Calculations on Br substituting for O (next to 1 Ge and 2 Si) in GeSiO4 (Cmmm) (1 in 16) with hybrid DFT (HSE06) (remark: doubtful: a hybrid seldom loses a moment, so this one has probably kept a false state from its start) yield a calculated largest E_g near the Fermi energy of 2.957 eV, a calculated E_LUMO − E_HOMO of 0.000 eV, a net spin magnetisation per cell of 0.000 Bohr magnetons and a largest single-site spin moment (m_max) of 0.000 Bohr magnetons.
With DFT (LDA), we obtain for a phosphorus atom occupying an arsenic lattice site (site 1 of 2) in Al₄As₃Sb (I4̄2m, No. 121) (1 out of 15) a calculated largest E_g near the Fermi energy of 1.086 eV and a calculated E_LUMO − E_HOMO of 1.086 eV.
Calculations on a bromine atom occupying an oxygen lattice site in 2H-barium nickelate (P6₃/mmc, No. 194) (5.56% Br doping) with DD-r2SCANH yield a calculated largest E_g near the Fermi energy of 1.362 eV, a calculated E_LUMO − E_HOMO of 0.945 eV, a net spin magnetisation per cell of 1 Bohr magnetons and a largest single-site spin moment (m_max) of 0.630 Bohr magnetons.
Calculations on Ru substituting for Cu in CuPN2 (I-42d) (25% Ru) with hybrid DFT (HSE06) yield a calculated largest E_g near the Fermi energy of 1.035 eV, a calculated E_LUMO − E_HOMO of 1.035 eV, a net spin magnetisation per cell of 1 Bohr magnetons and a largest single-site spin moment (m_max) of 0.794 Bohr magnetons.
With hybrid DFT (HSE06), we obtain for a tungsten atom occupying an antimony lattice site in Sb₂SnTe₄ (R3̄m, No. 166) (1 out of 8) a calculated largest E_g near the Fermi energy of 0.377 eV, a calculated E_LUMO − E_HOMO of 0.377 eV, a net spin magnetisation per cell of 3 Bohr magnetons and a largest single-site spin moment (m_max) of 2.143 Bohr magnetons.
With DD-RSH-CAM, we obtain for a tin atom occupying a zinc lattice site in zinc aluminate spinel (1 out of 8) (remark: doubtful) a calculated largest E_g near the Fermi energy of 4.124 eV.
Calculations on a lithium atom occupying an iron lattice site in silver iron gallium telluride AgFe₂GaTe₄ (I4̄2m, No. 121) (1 out of 8) with hybrid DFT (HSE06) yield a calculated largest E_g near the Fermi energy of 1.642 eV, a calculated E_LUMO − E_HOMO of 0.000 eV and a largest single-site spin moment (m_max) of 3.495 Bohr magnetons.
Calculations on a cesium atom occupying a rubidium lattice site (6-fold site) in rubidium cadmium bromide Rb₄CdBr₆ (R3̄c, No. 167) (1 out of 16) with DFT-PBEsol yield a calculated largest E_g near the Fermi energy of 3.238 eV and a calculated E_LUMO − E_HOMO of 3.238 eV.
With DFT (r2SCAN), we obtain for an arsenic atom occupying a selenium lattice site (site 2 of 2) in SSe₃Zn₄ (P4̄m2, No. 115) (1 out of 12) a calculated largest E_g near the Fermi energy of 1.677 eV and a calculated E_LUMO − E_HOMO of 0.000 eV.
With DFT (r2SCAN), we obtain for a rubidium atom occupying a barium lattice site in scheelite-type barium tungstate (1 out of 4) a calculated largest E_g near the Fermi energy of 5.126 eV and a calculated E_LUMO − E_HOMO of 0.000 eV.
Calculations on a gold atom occupying a zinc lattice site in Cd₃S₃TeZn (P3m1, No. 156) (1 out of 4) with hybrid DFT (HSE06) (remark: doubtful) yield a calculated largest E_g near the Fermi energy of 1.205 eV, a net spin magnetisation per cell of 0.000 Bohr magnetons and a largest single-site spin moment (m_max) of 0.000 Bohr magnetons.
Experimentally, undoped B (phase not stated) has a band gap of 1.6 eV. Calculations on a substitutional phosphorus impurity (7-fold site) in α-boron (1 out of 48) with hybrid DFT (HSE06) yield a calculated largest E_g near the Fermi energy of 1.539 eV and a calculated E_LUMO − E_HOMO of 1.539 eV.